Computed values

rev-vdW-DF2 run on r-BN, freestanding sheet, 3L finished: electron effective mass = 0.50 m_e
DFT (PBEsol) run on InGaSe2, sheet finished: electron effective mass = 0.15 m_e
rev-vdW-DF2 run on In3Ga3S2Se4 [Cm, monoclinic] finished: electron effective mass = 0.11 m_e
rev-vdW-DF2 run on PbSnO2 [P4mm, tetragonal], freestanding sheet, 1-layer slab finished: electron effective mass = 0.53 m_e
DFT (PBEsol) run on Lu3AlO6 [R-3, rhombohedral] finished: electron effective mass = 0.39 m_e
DFT (PBE) run on ZnSnO3 [C2/m, monoclinic] finished: electron effective mass = 0.25 m_e
revPBE+D3 run on ordered Mg0.5Cd0.5I2 [P21/m, monoclinic] finished: electron effective mass = 0.34 m_e
DFT (PBEsol) run on LiSc2NbO6 [Pm] (remark: doubtful) finished: electron effective mass = 2.26 m_e
DFT (PBE) run on Ta3NbO10 [Pm] (remark: doubtful) finished: electron effective mass = 1.42 m_e
r²SCAN+D3(BJ) run on delta-GaSe [P63mc, hexagonal], freestanding sheet, 2L finished: electron effective mass = 0.15 m_e
DFT-LDA run on PtSnMoSe6 [R3, rhombohedral], freestanding sheet, 2L (remark: doubtful: the cells may differ in a second way, such as a distortion that only some of them made, so their differences needn't come from the stated change) finished: electron effective mass = 0.81 m_e
DFT (PBE) run on MgCdZn2O4 [P3m1, trigonal] finished: electron effective mass = 0.17 m_e
DFT (r2SCAN) run on HfZr3O8 [I-42m] finished: electron effective mass = 0.87 m_e
DFT-LDA run on K2LiAs [Cmcm, orthorhombic] finished: electron effective mass = 0.16 m_e
revPBE run on Al3GaSbAs3 [R3m] finished: electron effective mass = 0.07 m_e
SCAN run on MoO3-II (remark: doubtful) finished: electron effective mass = 0.98 m_e